Computed values

When B_i point defect near the interface of a-Al2O3 on a-InGa3Zn2O8 (1.4 Å into the amorphous InGa3Zn2O8 from interface 2, bonded to 4 O at charge +3, bonded to 1 Ga + 2 O at charge +1) is calculated with HSE06 (remark: one site in one model; one charge is only metastable; includes a wider rearrangement of the stack; not converged with the cell's size; an unsure charge correction; its depth differs with its charge; this method missed its lab check), the transition level above valence band of amorphous InGa3Zn2O8 (+3/+2) is 5.55 eV, the transition level below conduction band of amorphous InGa3Zn2O8 (+3/+2) is -2.69 eV, the transition level above valence band of amorphous Al2O3 (+3/+2) is 5.17 eV and the transition level below conduction band of amorphous Al2O3 (+3/+2) is 0.27 eV.

When V_O–N complex near the a-HfO2/a-InGa3Zn2O8 interface (a-InGa3Zn2O8 side of interface 1, d = 1.4 Å) is calculated with HISS (remark: one site in one model; one charge is only metastable; the glass itself may hold the carrier; includes a wider rearrangement of the stack; the same calculation in HSE06 missed its lab check), the transition level above valence band of amorphous InGa3Zn2O8 (+1/0) is 3.86 eV.